DFT results

1. monoclinic HfO2(001) hydroxylated to 7.6 bridged OH groups/nm², F atom (bonded to B, and to Hf of the surface) of intact adsorbed BF3, adsorbed at an areal density of 0.95/nm²: HSE06 ΔSCF on r2SCAN+rVV10 geometries (remark: its lab check passed, but had no case like this) EB(F 1s) (adsorbate-free surface E_vac = 0, calibrated to one experimental line) 691.29 eV
2. amorphous SiO2 with 4.1 F per nm², F atom (in CF2; bonded to C; one of 2 alike) of reacted CF2 (inserted into a surface Si-O bond), coverage 0.69 per nm²: PBEsol ΔSCF on r2SCAN+rVV10 geometries (remark: its lab check passed, but had no case like this; one small patch, and a learned potential made the glass; the surface is metastable, as it has a lower form; other products may be lower) EB(F 1s) (adsorbate-free surface E_vac = 0, calibrated to one experimental line) 692.82 eV